Calculated properties

[DFT (r2SCAN)] monoclinic Sr2Ir2Ga3 (space group #12): mean Bader basin volume (Sr) = 19.5 Å³, mean Bader basin volume (Ir) = 27.0 Å³, mean Bader basin volume (Ga) = 18.9 Å³
[r²SCAN shifted to the HSE06 gap] trigonal KNaSO4 (space group #164): onset of direct absorption at 1 per μm = 8.84 eV, calculated onset above band gap = 1.65 eV, onset of direct absorption at 10 per μm = 9.25 eV, direct absorption at 589 nm = 0.00 per μm, efficiency of an ideal solar cell 0.5 μm thick by direct absorption = 0.0 %
[r²SCAN+rVV10] Mg3CdTe4 (space group P-43m): mean Bader charge (Mg) = 1.60 e, mean Bader charge (Cd) = 0.62 e, mean Bader charge (Te) = -1.36 e
[DFT (r2SCAN)] monoclinic Ca3AuAl3 (space group #12): permittivity at 633 nm (ε1) = -7.4, permittivity at 633 nm (ε2) = 14
[hybrid DFT (HSE06)] orthorhombic MgRuSi (space group #62): calculated band gap = 0.00 eV
[hybrid DFT (HSE06)] orthorhombic AgNb2F11 (space group #72): calculated band gap = 4.13 eV
[DFT (r2SCAN)] tetragonal Sr2Zn4In3Sn (space group #115): states at Fermi level with spin-orbit coupling = 0.34 per eV per atom
[DFT (r2SCAN)] Ca2AgIrO6 (space group P1): energy above hull = 57 meV/atom, cohesive energy = 4.78 eV/atom, density = 6.11 g/cm³, formation energy with spin-orbit coupling = -1.670 eV/atom